DFT results

Q: What does r2SCAN+rVV10 give for Y2Cd (space group I4/mmm, no. 139)?
A: The net magnetic moment μ is 0.00 Bohr magnetons per atom.

Q: What does r2SCAN meta-GGA give for the (112) surface of ZrGaAl2 (space group I4/mmm, no. 139)?
A: The surface energy γ is 1.51 J m⁻².

Task: estimate the r2SCAN meta-GGA result for Sc4O (space group P2/m, no. 10).
Answer: shear elastic modulus 47 GPa and E-modulus 118 GPa

Task: estimate the DD-r2SCANH with spin-orbit coupling result for Ba2AuScO4 (space group P4/mmm, no. 123).
Answer: DD-r²SCANH direct–fundamental gap difference Eg,dir − Eg 0.13 eV